DFT results

Formula, Space group, System, Method, Ionization energy [eV]
SrTe3O8, P42/m, "(110) surface, ending in half a plane of Sr over O, from the bulk band edges", r²SCAN, 5.2
ordered Mg0.5Cd0.5SiAs2, #82, "(101) face, outermost layer half a plane of As, subsurface Cd, from the bulk band edges", HSE, 5.1
MnLaSbO, #129, "(100) face, outermost layer MnLaSbO, subsurface MnLaSbO, from the bulk band edges", HSE, 3.9
Mn3Sr4O10, #64, "(010) face, outermost layer O, subsurface Sr and Mn, from the bulk band edges", r2SCAN+U, 4.3
BaMoO4, I41/amd, "(101) surface, ending in O over Mo, O and 2 O, from the bulk band edges", HSE, 9.8
Li4Ga3Si3O12Br, P-43n, "(211) surface, ending in O over O, half a plane of Li, Li (out of LiO) and GaSiO, from the bulk band edges", HSE, 8.5
La2Zn2SbAsO2, P4mm, "(100) surface, ending in LaZnSbO over LaZnAsO, from the bulk band edges", r²SCAN, 3.7
YScTe3, P21/m, "(10-1) surface, ending in Te over Te and Sc, from the bulk band edges", HSE, 5.5
Ag2ZnSiO4, Pc, "(10-1) surface, ending in O over 2 O, from the bulk band edges", r²SCAN, 6.4
cubic Ag2O, Pn-3m, "(111) surface, ending in O over 4 Ag, from the bulk band edges", HSE, 5.7
beryllium hypophosphite, #92, "(001) face, outermost layer H, subsurface P, from the bulk band edges", HSE, 7.2
tusionite (MnSnB2O6), -, "(10-14) face, outermost layer O, subsurface O and MnSnB2O2, from the bulk band edges", HSE, 7.4
lanthanum indate, #185, "(21-30) face, outermost layer half a plane of O, subsurface 0.5 In (out of LaInO), half a plane of O, LaIn0.5O2 (out of LaInO3) and LaInO3, from the bulk band edges", r²SCAN, 5.7
ordered MgTe0.2Se0.8, #119, "(001) face, outermost layer half a plane of Mg, subsurface Se, Mg, Se, Mg, Se, Mg and Se, from the bulk band edges", HSE, 5.8
RuLaCa2O6, #7, "(010) face, outermost layer O, subsurface O and CaO, from the bulk band edges", HSE, 6.5
Fe2CaSi4O12, #5, "(11-1) face, outermost layer Ca0.5O (out of CaO), subsurface Si, from the bulk band edges", HSE, 8.2